Calculated properties

Compound	System	Functional	Remark	Result
amorphous form of InGaZnO4	O atom (bonded to 1 In, 2 Ga and 1 Zn; 3.43 Å from the defect) at interstitial H (charge +1; as a hydroxyl; nearest metals Ga at 2.4 Å, Zn at 2.4 Å, Zn at 2.5 Å, Zn at 2.8 Å and Ga at 2.9 Å)	LAK on r2SCAN geometries	such values missed their lab check; a learned potential made the glass	¹⁷O quadrupolar coupling constant C_Q -2.43 MHz
amorphous ternary oxide containing indium and gallium in a mole ratio of 1 to 2	O atom (bonded to 1 In and 2 Ga at 1.82 to 2.12 Å), pristine structure from quench run 2	r2SCAN with semicore states	such values missed their lab check; a learned potential made the glass	¹⁷O quadrupolar coupling constant C_Q 5.10 MHz
amorphous In-Ga-Zn oxide (In:Ga:Zn = 3:1:1)	O atom (bonded to 3 In and 1 Zn; 2.48 Å from the defect) at interstitial H (charge -1; as H on metal; nearest metals In at 1.9 Å, In at 2.0 Å, In at 2.7 Å, Zn at 2.9 Å and In at 3.2 Å)	r2SCAN	such values missed their lab check; a learned potential made the glass; usually not the lowest form at this charge; includes a lasting rearrangement of the glass; the sign means little, as η is near 1	¹⁷O quadrupolar coupling constant C_Q 2.43 MHz; asymmetry parameter η of the electric field gradient tensor 1
amorphous ternary oxide containing indium and gallium in a mole ratio of 1 to 1	O atom (bonded to 1 In and 2 Ga at 1.84 to 2.17 Å), pristine structure from quench run 1	HSE06 on r2SCAN geometries	such values missed their lab check; a learned potential made the glass	¹⁷O quadrupolar coupling constant C_Q 4.93 MHz
amorphous ternary oxide containing indium and gallium in a mole ratio of 3 to 1	O atom (bonded to 4 In; 3.77 Å from the defect) at an O vacancy holding two H (charge +2; as one H on metal and a hydroxyl; the missing O was bonded to 1 In and 2 Ga; nearest metals In at 1.8 Å, Ga at 1.8 Å, Ga at 2.7 Å, Ga at 2.9 Å and Ga at 3.5 Å)	HSE06 on r2SCAN geometries	such values missed their lab check; a learned potential made the glass	¹⁷O quadrupolar coupling constant C_Q 2.15 MHz
amorphous indium gallium zinc oxide with an atomic ratio of In:Ga:Zn = 2:3:1	O atom (bonded to 3 In and 1 Zn at 1.98 to 2.22 Å), pristine structure from quench run 2	HSE06 on r2SCAN geometries	such values missed their lab check; a learned potential made the glass	¹⁷O quadrupolar coupling constant C_Q 1.51 MHz
amorphous indium gallium zinc oxide with an atomic ratio of In:Ga:Zn = 1:3:6	O atom (bonded to 1 Ga and 2 Zn; 3.81 Å from the defect) at interstitial H (charge +1; as a hydroxyl; nearest metals Ga at 2.4 Å, Zn at 2.6 Å, Zn at 2.7 Å, Zn at 2.8 Å and Ga at 3.2 Å)	LAK on r2SCAN geometries	such values missed their lab check; a learned potential made the glass	¹⁷O quadrupolar coupling constant C_Q 2.24 MHz
amorphous ternary oxide containing gallium and zinc in a mole ratio of 1 to 5	O atom (bonded to 1 Ga and 3 Zn at 1.88 to 2.17 Å), pristine structure from quench run 1	LAK on r2SCAN geometries	such values missed their lab check; a learned potential made the glass; the sign means little, as η is near 1	¹⁷O quadrupolar coupling constant C_Q -2.31 MHz
amorphous ternary oxide containing gallium and zinc in a mole ratio of 1 to 1	O atom (bonded to 1 Ga and 3 Zn; to 4 Zn without the defect; 2.61 Å from the defect) at interstitial H (charge -1; as H on metal; nearest metals Zn at 1.7 Å, Zn at 1.9 Å, Zn at 2.3 Å, Zn at 2.8 Å and Zn at 3.0 Å)	r2SCAN	such values missed their lab check; a learned potential made the glass; usually not the lowest form at this charge; includes a lasting rearrangement of the glass	¹⁷O quadrupolar coupling constant C_Q 1.68 MHz; asymmetry parameter η of the electric field gradient tensor 0.44
amorphous Ga2O3	O atom (bonded to 4 Ga; 3.33 Å from the defect) at an O vacancy (charge 0; the missing O was bonded to 3 Ga; nearest metals Ga at 1.3 Å, Ga at 1.7 Å, Ga at 2.4 Å, Ga at 3.3 Å and Ga at 3.7 Å)	r2SCAN	such values missed their lab check; a learned potential made the glass	¹⁷O quadrupolar coupling constant C_Q 2.31 MHz; asymmetry parameter η of the electric field gradient tensor 0.81
amorphous indium gallium zinc oxide with an atomic ratio of In:Ga:Zn = 2:1:2	O atom (bonded to 2 In, 1 Ga and 1 Zn; to 3 In and 1 Zn without the defect; 2.96 Å from the defect) at interstitial H (charge -1; as a hydroxyl; nearest metals Zn at 2.4 Å, Ga at 2.5 Å, Ga at 2.6 Å, In at 2.8 Å and Ga at 2.8 Å)	r2SCAN	such values missed their lab check; a learned potential made the glass; the structure isn't a minimum in HSE06; it may ionize in a larger cell; metals trap two of the electrons, and in HSE06 such forms are almost never as stable as charge +1; includes a lasting rearrangement of the glass	¹⁷O quadrupolar coupling constant C_Q 2.49 MHz; asymmetry parameter η of the electric field gradient tensor 0.76
amorphous indium gallium zinc oxide with an atomic ratio of In:Ga:Zn = 2:1:1	O atom (bonded to 2 In, 1 Ga and 1 Zn at 1.91 to 2.16 Å), pristine structure from quench run 4	r2SCAN with semicore states	such values missed their lab check; a learned potential made the glass	¹⁷O quadrupolar coupling constant C_Q 0.42 MHz
amorphous indium gallium zinc oxide with an atomic ratio of In:Ga:Zn = 2:1:3	O atom (bonded to 4 Zn at 1.92 to 2.00 Å), pristine structure from quench run 2	HSE06 on r2SCAN geometries	such values missed their lab check; a learned potential made the glass	¹⁷O quadrupolar coupling constant C_Q 2.16 MHz
amorphous form of In2O3	O atom (bonded to 3 In; 3.31 Å from the defect) at interstitial H (charge +1; as a hydroxyl; nearest metals In at 2.7 Å, In at 2.7 Å, In at 2.7 Å, In at 2.8 Å and In at 2.9 Å)	HSE06 on r2SCAN geometries	such values missed their lab check; a learned potential made the glass	¹⁷O quadrupolar coupling constant C_Q 5.44 MHz
amorphous In-Ga-Zn oxide (In:Ga:Zn = 2:2:1)	O atom (bonded to 1 In and 2 Ga; 2.94 Å from the defect) at interstitial H (charge +1; as a hydroxyl; nearest metals Zn at 2.4 Å, Zn at 2.6 Å, In at 2.7 Å, In at 2.7 Å and In at 2.8 Å)	HSE06 on r2SCAN geometries	such values missed their lab check; a learned potential made the glass	¹⁷O quadrupolar coupling constant C_Q 5.47 MHz
amorphous In-Ga-Zn oxide (In:Ga:Zn = 1:1:4)	O atom (bonded to 1 In and 3 Zn at 1.92 to 2.15 Å), defect-free, quenched sample 2	r2SCAN	such values missed their lab check; a learned potential made the glass	¹⁷O quadrupolar coupling constant C_Q -3.35 MHz; asymmetry parameter η of the electric field gradient tensor 0.35
amorphous indium gallium zinc oxide with an atomic ratio of In:Ga:Zn = 1:1:2	O atom (bonded to 3 In and 1 Zn; to 2 In and 2 Zn without the defect; 2.97 Å from the defect) at an O vacancy (charge 0; the missing O was bonded to 1 In, 1 Ga and 2 Zn; nearest metals Ga at 1.7 Å, Zn at 1.7 Å, In at 1.8 Å, Zn at 2.3 Å and In at 3.4 Å)	r2SCAN	such values missed their lab check; a learned potential made the glass	¹⁷O quadrupolar coupling constant C_Q 2.45 MHz; asymmetry parameter η of the electric field gradient tensor 0.89
amorphous indium gallium zinc oxide with an atomic ratio of In:Ga:Zn = 4:1:1	O atom (bonded to 3 In and 1 Ga; 2.45 Å from the defect) at interstitial H (charge +1; as a hydroxyl; nearest metals In at 2.6 Å, Zn at 2.6 Å, In at 2.7 Å, In at 2.8 Å and Ga at 3.2 Å)	HSE06 on r2SCAN geometries	such values missed their lab check; a learned potential made the glass	¹⁷O quadrupolar coupling constant C_Q 2.34 MHz
amorphous indium gallium zinc oxide with an atomic ratio of In:Ga:Zn = 3:1:2	O atom (bonded to 1 In and 2 Ga; 2.85 Å from the defect) at an O vacancy holding two H (charge 0; as two H on metals; the missing O was bonded to 1 In, 1 Ga and 2 Zn; nearest metals Zn at 1.9 Å, Ga at 1.9 Å, Zn at 2.2 Å, In at 2.8 Å and Ga at 3.4 Å)	LAK on r2SCAN geometries	such values missed their lab check; a learned potential made the glass	¹⁷O quadrupolar coupling constant C_Q 5.83 MHz
amorphous ternary oxide containing indium and gallium in a mole ratio of 2 to 1	O atom (bonded to 3 In and 1 Ga; 3.85 Å from the defect) at an O vacancy holding two H (charge +2; as one H on metal and a hydroxyl; the missing O was bonded to 4 In; nearest metals In at 2.1 Å, In at 2.2 Å, In at 2.3 Å, In at 2.6 Å and In at 3.6 Å)	r2SCAN	such values missed their lab check; a learned potential made the glass	¹⁷O quadrupolar coupling constant C_Q -1.85 MHz; asymmetry parameter η of the electric field gradient tensor 0.73
amorphous indium gallium zinc oxide with an atomic ratio of In:Ga:Zn = 4:2:3	O atom (bonded to 4 In; 2.66 Å from the defect) at interstitial H (charge -1; as H on metal; nearest metals Zn at 1.6 Å, In at 1.9 Å, In at 2.4 Å, In at 3.1 Å and In at 3.2 Å)	LAK on r2SCAN geometries	such values missed their lab check; a learned potential made the glass; usually not the lowest form at this charge; includes a lasting rearrangement of the glass	¹⁷O quadrupolar coupling constant C_Q -3.53 MHz
amorphous ternary oxide containing indium and zinc in a mole ratio of 1 to 3	O atom (bonded to 4 Zn at 1.87 to 2.40 Å), pristine structure from quench run 4	LAK on r2SCAN geometries	such values missed their lab check; a learned potential made the glass; the sign means little, as η is near 1	¹⁷O quadrupolar coupling constant C_Q -2.51 MHz
amorphous In-Ga-Zn oxide (In:Ga:Zn = 1:3:2)	O atom (bonded to 1 In, 1 Ga and 2 Zn; 2.70 Å from the defect) at interstitial H (charge -1; as H on metal; nearest metals Zn at 1.9 Å, In at 1.9 Å, Ga at 2.6 Å, In at 2.8 Å and Zn at 2.8 Å)	LAK on r2SCAN geometries	such values missed their lab check; a learned potential made the glass; usually not the lowest form at this charge; includes a lasting rearrangement of the glass	¹⁷O quadrupolar coupling constant C_Q 1.31 MHz
amorphous ternary oxide containing indium and zinc in a mole ratio of 5 to 1	O atom (bonded to 4 In; 3.04 Å from the defect) at an O vacancy (charge +2; the missing O was bonded to 4 In; nearest metals In at 2.1 Å, In at 2.2 Å, In at 2.4 Å, In at 2.8 Å and In at 3.6 Å)	HSE06 on r2SCAN geometries	such values missed their lab check; a learned potential made the glass	¹⁷O quadrupolar coupling constant C_Q -2.12 MHz